Calculated properties

## Al$_{3}$AgAs$_{2}$Te$_{2}$ (Cmm2, No. 35)
hybrid DFT (HSE06) results
N$_{v}$*K* for holes (HSE06): 1.0
hole mass m$_{h}$ along the lowest-mass direction with the HSE06 hybrid functional: 0.50 m0
m$_{h}$* in the heaviest direction (HSE06): 0.88 m0
HSE06 minimum direct VB1–VB2 splitting near the VBM: 0.03 eV
assured p-type complexity factor at the HSE06 level: 1.0
assured DOS mass m$_{d}$* for holes from HSE06: 0.60 m0

## SnMgP$_{2}$ (I$\bar{4}$2d, No. 122)
hybrid DFT (HSE06) results
N$_{v}$*K* for holes (HSE06): 1.1
hole mass m$_{h}$ along the lowest-mass direction with the HSE06 hybrid functional: 0.53 m0
m$_{h}$* in the heaviest direction (HSE06): 0.68 m0
HSE06 minimum direct VB1–VB2 splitting near the VBM: 0.04 eV
assured p-type complexity factor at the HSE06 level: 1.1
assured DOS mass m$_{d}$* for holes from HSE06: 0.68 m0

## Hg$_{2}$Ca$_{3}$Se$_{5}$ (I$\bar{4}$m2, No. 119)
hybrid DFT (HSE06) results
N$_{v}$*K* for holes (HSE06): 1.2
hole mass m$_{h}$ along the lowest-mass direction with the HSE06 hybrid functional: 0.93 m0
HSE06 minimum direct VB1–VB2 splitting near the VBM: 0.08 eV
assured p-type complexity factor at the HSE06 level: 1.2
assured DOS mass m$_{d}$* for holes from HSE06: 1.55 m0

## AlZn$_{2}$AgS$_{4}$ (I$\bar{4}$2m, No. 121)
hybrid DFT (HSE06) results
N$_{v}$*K* for holes (HSE06): 1.3
hole mass m$_{h}$ along the lowest-mass direction with the HSE06 hybrid functional: 1.30 m0
m$_{h}$* in the heaviest direction (HSE06): 1.58 m0
HSE06 minimum direct VB1–VB2 splitting near the VBM: 0.05 eV
assured p-type complexity factor at the HSE06 level: 1.2
assured DOS mass m$_{d}$* for holes from HSE06: 1.47 m0